{"formula": "defect of charge +2 consisting of holes self-trapped as a peroxide in non-crystalline InGaZnO4", "case": "charge +2, as a peroxide ion, with O bonded to Ga at 1.89 Å, In at 2.35 Å, and O bonded to Zn at 2.01 Å, In at 2.21 Å", "xc": "r2SCAN", "remark": "a learned potential made the glass", "bond length d(O-O) [Å]": 1.493, "wavenumber of the highest harmonic normal mode of the defect in a frozen host [1/cm]": 879, "mean Bader charge on those oxygen atoms [e]": -0.72}